Crystal & Space group & Case & Functional & Remark & Result \\
\hline
wurtzite indium nitride & P6$_3$mc & H$_{N}$ center & HSE & - & distance from the H atom to its nearest neighbour, In (charge +2) 2.25 Å; displacement of the H atom from the lattice site (charge +2) 0.09 Å \\
Br-adsorbed TiN(100) (θ = 1.4 Br/nm², initially adsorbate-free surface) & - & reaction Br(g) → Br(surface), 0.71 nm² cell & rev-vdW-DF2//r²SCAN+rVV10 & not checked against measurements & mean reaction energy (from zero up to this coverage) -3.44 eV \\
W(OH)(ad) + H(ad) → W(ad) + H$_2$O(ad) on W(110) & - & - & rev-vdW-DF2 & this method missed its lab check; the saddle is only one stage's, and another may be higher; DFT didn't follow the whole path & activation barrier from the separately adsorbed reactants 1.92 eV \\
IGZO & P2/m & nearest-neighbor W$_{In}$–V$_{Ga}$ pair, Ga and Zn ordered in rows, charge +1, spin 1/2, on the In site with 6 O at a mean 2.19 Å, about C1 symmetry, nucleus: O with 2 Ga at 1.90 to 1.91 Å and 1 Zn at 2.00 Å, 2.61 Å from the atom with the most spin & HSE & not fully relaxed & isotropic ¹⁷O hyperfine coupling a -5.77 MHz; axial ¹⁷O hyperfine coupling b (A∥ = a + 2b) -6.04 MHz; quadrupole coupling eQVzz/h of ¹⁷O 4.90 MHz; field-gradient asymmetry η 0.58; net spin on the atom (in its Voronoi cell) 0.030 electrons; net s spin on the atom (in its PAW sphere) 0.001 electrons \\
gaseous WCpH & - & name: (cyclopentadienyl)hydridotungsten & ωB97M-V//ωB97X-D3(BJ) & - & electronic energy of the quintet relative to the triplet 0.25 eV \\
gas-phase reaction Ir(iPr-amd)(cod) + NH3 → Ir(NH2)(cod) + HiPr-amd & - & cod: 1,5-cyclooctadiene, iPr-amd: N,N'-diisopropylacetamidinato & transition-state theory on r²SCAN-D4//PBE0-D3(BJ) & not checked against measurements; the saddle lies below the separated products; a species has a lower, rearranged form; the barrier from the reactants' complex may be much higher & log10 of the rate per molecule in s⁻¹ under 100 Pa of the co-reactant (200 °C) -6.1; log10 of the rate per molecule in s⁻¹ under 100 Pa of the co-reactant (300 °C) -3.2; log10 of the rate per molecule in s⁻¹ under 100 Pa of the co-reactant (400 °C) -1.2 \\
β-Si$_3$N$_4$(0001) surface with OH and NH densities of 6.0 and 6.0 nm⁻², respectively & - & reaction O-[C3H9Si]* + Ru(EtCp)2 → O-Ru(EtCp)* + [C3H9Si]EtCp (Ru(EtCp)2 = bis(ethylcyclopentadienyl)ruthenium) at a full inhibitor layer of (dimethylamino)trimethylsilane (bound by SiMe3(NMe2) + H* → SiC3H9* + C2H7N; 2.0 per nm²), 1.50 nm² cell, gas at 10 Pa & transition-state theory on rev-vdW-DF2//r²SCAN+rVV10 & not checked against measurements; from a constrained structure, not a true saddle; the slab has a lower form; with estimated vibrations & log10 of the rate constant of the reaction from the adsorbed state in s⁻¹ (250 °C) -37.8 \\
CH$_3$C(ads) on RhAl(110) with Al/Rh termination & - & - & rev-vdW-DF2 & - & net Bader charge on the adsorbate -0.37 e; work function change on adsorption (one adsorbate per 1.01 nm²) -0.48 eV; highest harmonic wavenumber of the adsorbate 2989 cm-1 \\
tetragonal rutile tin dioxide & - & Ga$_{Sn}$ center, charge -1 & GGA-PBEsol & - & distance from Ga to O (the 6 nearest O) 2.02 Å; stretching force constant between Ga and O (the 6 nearest O) 2.4 eV/Å² \\
a vacancy of O at the 180° domain wall on (010) in polar orthorhombic (Pca21) HfO2 & - & with the tetragonal pattern reversed and the polar layers in register, which is locally Pbca, charge 0, defect at (0.25, 0.75, 0.25) of the non-polar parent's cell, 3-fold O site, one defect per 53 Å² of wall & r²SCAN on r²SCAN+rVV10 geometries & not checked against measurements & binding energy to the wall (positive if they attract) 0.013 eV; size of its energy difference between the two domains 0.001 eV \\
otherwise passivated Si(001)-(2×1):Cl surface & - & reaction Br* + H* → HBr(g) (recombinative desorption) at the two atoms of one dimer (Si-Br and Si-H), 2.36 nm² cell & r²SCAN+rVV10 & the saddle may be that of another motion & Br-H distance at the transition state (a bond that the reaction forms) 1.43 Å; Si-H distance at the transition state (a bond that the reaction breaks) 3.38 Å; Si-Br distance at the transition state (a bond that the reaction breaks) 2.68 Å \\
LiCu$_2$Ge & Fm-3m & - & GGA-PBEsol & not checked against measurements & product ρλ of resistivity and mean free path (constant mean free path) 9.22 ×10⁻¹⁶ Ω m² \\
the reaction Rh(CH2CHCHCH2)(Cp)* → Rh(CH2CHCCH2)(Cp)* + H* on Rh(211) & - & - & harmonic transition-state theory on r²SCAN+rVV10//rev-vdW-DF2 & the same calculation in rev-vdW-DF2 missed its lab check on barriers; the slab's lower magnetic state isn't used & log10 of the forward rate constant in s⁻¹ (200 °C) 3.6; log10 of the forward rate constant in s⁻¹ (300 °C) 5.2; log10 of the forward rate constant in s⁻¹ (400 °C) 6.3; log10 of the backward rate constant in s⁻¹ (300 °C, per site at unit coverages) -2.8; log10 of the reaction probability per collision from the gas (300 °C) 0.0 \\
neutral Rb atom interacting with a neutral In atom in vacuum & - & lowest electronic state found, relative to the separate atoms & scalar-relativistic CCSD(T) & not checked against measurements & interaction energy (0.4 Å apart) 5169.7 eV; interaction energy (0.45 Å apart) 3643.8 eV; interaction energy (0.5 Å apart) 2650.0 eV; interaction energy (0.6 Å apart) 1518.8 eV; interaction energy (0.7 Å apart) 920.1 eV; interaction energy (0.8 Å apart) 560.4 eV \\
alpha-aluminum oxide & R-3c & nearest-neighbor Ge$_{Al}$–H$_{i}$ pair, charge -2, C3 symmetry & HSE06 at r²SCAN's lattice & - & bond length H-Ge (at the defect) 1.529 Å \\
MoOCl$_3$ adsorbed on the Mo(110) surface precovered with 23.2 × 10^14 B atoms/cm² & - & 1.12 nm² cell & optB88-vdW//rev-vdW-DF2 & the same calculation in rev-vdW-DF2 missed its lab check on clean surfaces; an adsorbed state may be short-lived; it may split as it lands & change in adsorption energy from the clean surface (positive if weaker) 2.09 eV \\
IrSi deposition on the Si-terminated (011) face of IrSi (indexed with b < a < c) by thermal ALD with successive exposures to Ir(CH$_2$CHCH$_2$)(CO)$_3$ and SiH$_2$I$_2$ & - & doses: 10 Pa for 2 s then 100 Pa for 10 s, with 5 s purges & a mean-field microkinetic model on optB88-vdW//rev-vdW-DF2 (worse than guessing on published processes) & this model missed its lab check; growth from the precursor alone may be false; the model has no sink for the precursor's carbon, so any that stays limits growth; some by-products' volatility is assumed; unlimited, CVD-like growth from an endless supply of gas, off the film's composition, with solid C favoured; the amount may depend on the film's assumed reach & net Ir growth per cycle (300 °C) 20 atoms/nm²; net Si growth per cycle (300 °C) 34 atoms/nm² \\
single Ge-for-B substitution adjacent to adsorbed atomic hydrogen in a monolayer of hexagonal BN in vacuum & - & - & r²SCAN+rVV10 & depends on the cell's size; not checked against measurements & formation energy when neutral (from diamond-structure Ge, H2 gas and α-B) 3.50 eV \\
H interstitial solute at the 70° (10 -6 -4 1)/(8 -6 -2 -9) asymmetric GB in hcp-Ru & - & site ranked 14 of 112 from the most stable by a learned potential, 0.99 solute atoms per nm² & GGA-PBEsol & not checked against measurements & segregation energy from its most stable site in bulk Ru (negative if bound) -0.27 eV \\
AuAl & P2$_1$/m & V$_{Al}$ center, site of multiplicity 2 and symmetry m, lowest such form found, cell with β = 92° & r²SCAN + dilute-defect thermodynamics with r²SCAN vibrations & this method missed its lab check on diffusion in compounds & log10 of the equilibrium concentration per lattice site at 400 °C (stoichiometric crystal) -5.7; log10 of the equilibrium concentration per lattice site at 400 °C (0.2 at.% excess Al) -7.5; log10 of the equilibrium concentration per lattice site at 400 °C (0.2 at.% excess Au) -3.3 \\
4H-silicon carbide & P6$_3$mc & nearest-neighbor Mg$_{Si}$–H$_{i}$ pair, 4H polytype, charge +1, spin 1, on the quasi-cubic site of Si, about Cs symmetry, nucleus: Si with 4 C at 1.85 to 1.90 Å, 3.74 Å from the atom with the most spin & HSE & the isotropic part lacks core polarization & principal ²⁹Si hyperfine value (smallest in size) 10.4 MHz; principal ²⁹Si hyperfine value (middle in size) 10.4 MHz; principal ²⁹Si hyperfine value (largest in size) 10.9 MHz \\
amorphous In-Ga-Zn oxide (In:Ga:Zn = 3:1:1) & - & O atom (neighbours Ga at 1.94 Å (which has 5 O), Zn at 1.99 Å (4 O), Zn at 2.11 Å (5 O), In at 2.13 Å (4 O); 3.24 Å from the defect) at an O vacancy (charge +1; the missing O was bonded to 3 In; nearest metals In at 1.9 Å, In at 2.1 Å, In at 2.7 Å, Zn at 3.2 Å and In at 3.6 Å) & LAK on r²SCAN geometries & a learned potential made the glass; this form is never the stable one in HSE06 & net s spin on the atom (in its PAW sphere) 0.003 electrons; net p spin on the atom (in its PAW sphere) 0.071 electrons \\
gaseous HfCl3(OMe) & - & name: trichloro(methoxo)hafnium & ωB97M-V//ωB97X-D3(BJ) & - & change in the cation's energy on relaxing from the neutral's geometry -0.64 eV \\
bct indium & - & - & LAK & not checked against measurements & Fermi surface area summed over both spins 41.8 Å⁻²; mean Fermi velocity 17.5 ×10⁵ m/s; density of states at the Fermi level 0.397 states/(eV atom) \\